Simulation summary

Crystal; Space group; Case; Functional; Remark; Result
β-Ti; -; at 20 GPa; DFT (LDA); -; "density of states within about 0.2 eV of the Fermi energy 1.618 states/eV per atom; average electron speed at the Fermi level 3.834 10⁵ m/s"
C4Ta3W; No. 166; +2% uniaxial strain along [0001]; DFT-r2SCAN; -; density of states within about 0.2 eV of the Fermi energy 0.330 states/eV per atom
AsIn4P3; No. 166; -; DFT-PBEsol; -; density of states within about 0.2 eV of the Fermi energy 0.494 states/eV per atom
HfWN2; P-6m2; -; DFT-r2SCAN; -; density of states within about 0.2 eV of the Fermi energy 0.135 states/eV per atom
NbWSe2Te2; P-6m2; -1% uniaxial strain along [11-20]; rev-vdW-DF2; -; "density of states within about 0.2 eV of the Fermi energy 0.599 states/eV per atom; strain-induced change in total energy 1.056 meV/atom; tension-positive uniaxial stress -1.305 GPa"
PbSi3Ge4; P3m1; -; DFT (LDA); -; density of states within about 0.2 eV of the Fermi energy 0.152 states/eV per atom
AuCuNi4Sn2; No. 166; +1.5% biaxial strain in the (0001) plane; DFT-PBEsol; -; "density of states within about 0.2 eV of the Fermi energy 0.523 states/eV per atom; strain-induced change in total energy 5.581 meV/atom; half-trace of the in-plane stress tensor (compression negative) 4.458 GPa"
Li2RbSe4Sr; No. 107; -; DFT (LDA); doubtful; density of states within about 0.2 eV of the Fermi energy 0.217 states/eV per atom
Al2Au; No. 140; -; DFT-PBEsol; -; density of states within about 0.2 eV of the Fermi energy 0.352 states/eV per atom
TiHf; Pmm2; -; revPBE; -; density of states within about 0.2 eV of the Fermi energy 0.877 states/eV per atom
CuGaSe2; No. 194; -1.5% biaxial strain in the (0001) plane; DFT-PBEsol; doubtful; density of states within about 0.2 eV of the Fermi energy 0.064 states/eV per atom
HfWCo; Fmmm; +1.5% biaxial strain in the (100) plane; AM05; -; density of states within about 0.2 eV of the Fermi energy 0.800 states/eV per atom